Computed values

1. Sr2MgSb2 in Cmc21, Mg vacancy, in the growth that favours it most: r2SCAN+rVV10 with HSE06 band edges formation energy (charge +3, Fermi level at VBM) 2.10 eV, formation energy (charge +2, Fermi level at VBM) 2.15 eV, formation energy (charge +1, Fermi level at VBM) 2.10 eV, formation energy (charge 0, Fermi level at VBM) 2.12 eV, formation energy (charge -1, Fermi level at VBM) 2.19 eV, formation energy (charge -2, Fermi level at VBM) 2.49 eV
2. (001)-oriented α-cristobalite gallium orthophosphate surface, outermost layer half a plane of Ga, subsurface O, from the bulk band edges: hybrid DFT (HSE06) conduction band minimum below the vacuum level 3.08 eV
3. wurtzite ZnTe in P63mc, O on Te's site, in the growth that favours it most: r2SCAN+rVV10 with HSE06 band edges formation energy (charge 0, Fermi level at VBM) 1.75 eV, formation energy (charge -1, Fermi level at VBM) 3.50 eV, formation energy (charge -2, Fermi level at VBM) 5.50 eV
4. beta-bismuth orthoniobate, interstitial H (H(i)): r2SCAN with HSE06 band edges (remark: further charges may be stable) E(+1/−1) - E_VBM 3.20 eV, E_CBM - E(+1/−1) 0.65 eV
5. SrSi7P10 in P1, #1, Li substitutional on Sr (Li(Sr)): r2SCAN with HSE06 band edges number of unpaired electrons in the +1 charge state 0.00, number of unpaired electrons in the 0 charge state 1, number of unpaired electrons in the -1 charge state 0.00
6. monoclinic ZrO2 in P21/c, interstitial F next to interstitial F: hybrid DFT (HSE06) (remark: the host may rearrange around F_i–F_i(0)) spin magnetic moment in the 0 charge state 0 μB
7. wurtzite zinc(II) sulfide in P63mc, #186, S on the Zn site (S(Zn)): DD-RSH-CAM ZPL energy for hole capture by the -1 charge state 2.46 eV, reorganization energy for hole capture by the q = -1 defect 1.01 eV, average phonon energy ⟨ħω⟩ for hole trapping at a defect of charge -1 24 meV, Huang–Rhys factor (lower bound) for hole capture in the -1 charge state 41.4, classical activation barrier to radiationless hole capture at a centre of charge -1 0.51 eV, PL peak position for radiative hole capture by the -1 charge state 1.44 eV
8. CdZnSi2P4 in I-4, interstitial H: r2SCAN with HSE06 band edges E(+1/−1) - E_VBM 1.48 eV, E_CBM - E(+1/−1) 0.65 eV